| formula | case | method | remark | result |
|---|---|---|---|---|
| the reaction BHOC(CH3)(CHC(CH3)(O))* → acac* + BH* on Ru(0001) | acac: acetylacetonate | r²SCAN+rVV10//rev-vdW-DF2 | the same calculation in rev-vdW-DF2 missed its lab check | reaction barrier measured from the adsorbed reactant 1.23 eV |
| surface dissociation step CH3* + * → CH2* + H* on Al/Sc-terminated Al3Sc(111) | - | RPBE//rev-vdW-DF2 | - | reaction barrier measured from the adsorbed reactant 1.11 eV |
| decomposition of surface-bound CH3CHNH to surface-bound CH3CNH and hydrogen adatom on Rh(111) | - | optB88-vdW//rev-vdW-DF2 | the same calculation in rev-vdW-DF2 missed its lab check | reaction barrier measured from the adsorbed reactant 0.47 eV; transition-state energy relative to the gas-phase reactant -1.11 eV |
| cyclo[CCCH(O)CCHCH]* → CCHCHCCCHO* on Mo(111) | - | rev-vdW-DF2 | this method missed its lab check | reaction barrier measured from the adsorbed reactant 0.19 eV |
| loss of CH3C(CH2)CH3 from Ti(CH3C(CH2)CH3)I3* to form TiI3* + CH3C(CH2)CH3* on γ-TiAl(110) (Al-terminated) | - | rev-vdW-DF2 | this method missed its lab check; only an estimate, as no saddle converged | reaction barrier measured from the adsorbed reactant 0.24 eV |
| reaction Ni(iPr-amd)* → Ni(CH3CH(CH3)NC(CH3)NC(CH3)CH3)* + H* on Al/Ni-terminated NiAl(110) | iPr-amd: N,N'-diisopropylacetamidinate | rev-vdW-DF2 | this method missed its lab check | reaction barrier measured from the adsorbed reactant 1.30 eV |
| the reaction CH2N* → CH2* + N* on Si-terminated MnP-type RhSi(011) (axes b < a < c) | - | rev-vdW-DF2 | this method missed its lab check | reaction barrier measured from the adsorbed reactant 1.98 eV |
| the reaction Mo((CH3)3CNH)(NH3)* → Mo(NH3)* + (CH3)3CNH* on Mo/N-terminated β-Mo2N(001) | - | optB88-vdW//rev-vdW-DF2 | the same calculation in rev-vdW-DF2 missed its lab check | reaction barrier measured from the adsorbed reactant 0.75 eV |